Computed values

| formula | space group | case | theory | remark | result |
|---|---|---|---|---|---|
| Pd5Au6 | C2/m, no. 12 | Pt_Pd center (next to 6 Au and 6 Pd), 1 in every 15 substituted | r²SCAN | - | energy of substitution 0.15 eV |
| TiRh5Ga4 | P4/mmm, no. 123 | (110) slab, 6.2 Å slab | HSE | - | DOS near E_F (about ±0.2 eV) 0.370 states/eV per atom |
| YAg2Si2 | I4/mmm, no. 139 | - | r²SCAN | - | DOS near E_F (about ±0.4 eV) 0.218 states/eV per atom |
| Sc3ZrCo8 | R3m, no. 160 | - | AM05 | doubtful: the cells may be in different spin or electronic states, so their differences needn't come from the stated change | DOS near E_F (about ±0.4 eV) 1.320 states/eV per atom |
| Hf5C4N | C2/m | - | GGA-PBEsol | - | V/N 12.1 Å^3/atom |
| Hf5N2 | P-1, no. 2 | Ti_Hf center (site 3 of 3), 1 in every 20 substituted | GGA-PBEsol | - | DOS near E_F (about ±0.4 eV) 0.587 states/eV per atom |
| Y4N3 | R-3m, no. 166 | (11-20) slab, 8.6 Å slab | r²SCAN | - | surface energy 1.89 J m⁻² |
| Pd8AgZn2 | Immm, no. 71 | (010) slab, 10.3 Å slab | DFT-LDA | - | calculated band-gap energy 0.00 eV |